{"compound": "Sn₃Se", "space_group": "Pmm2, #25", "method": "r2SCAN+rVV10", "formation energy [eV/atom]": -0.16}
{"compound": "tetragonal Nb₅Ge₃", "method": "r²SCAN", "formation energy [eV/atom]": -0.56}
{"compound": "Mo₇TaGe₈Si₈", "space_group": "P4mm, #99", "method": "r²SCAN", "formation energy [eV/atom]": -0.31}
{"compound": "RuTeS", "space_group": "Pbca, #61", "method": "r²SCAN", "formation energy [eV/atom]": -0.49}